## clean (-111) face of ZrO2 in the monoclinic phase, Zr atom (in C6H18N3Zr; bonded to 3 N, and to 3 O of the surface) of reacted Zr(NMe2)4 (split into C6H18N3Zr (on O and Zr) and C2H6N (on Zr)), coverage 0.75 per nm²
HSE06 ΔSCF on r2SCAN+rVV10 geometries results
remark: its lab check passed, but had no case like this; its calibration, in a metal, may not carry over; other products may be lower; less sure for a transition metal in a compound
Zr 3d5/2 core-level binding energy (CLBE, from the surface's pre-adsorption vacuum level, aligned to one measured peak): 186.18 eV

## TMS-functionalized α-cristobalite SiO2(101) with 2.4 O-TMS and 2.4 OH per nm², Zr atom (bonded to 4 Cl, and to O of the surface) of intact adsorbed ZrCl4, coverage 0.61 per nm²
r2SCAN ΔSCF on r2SCAN+rVV10 geometries results
remark: its lab check passed, but had no case like this; one of several forms of this termination; its calibration, in a metal, may not carry over; less sure for a transition metal in a compound
Zr 3d5/2 core-level binding energy (CLBE, from the surface's pre-adsorption vacuum level, aligned to one measured peak): 187.87 eV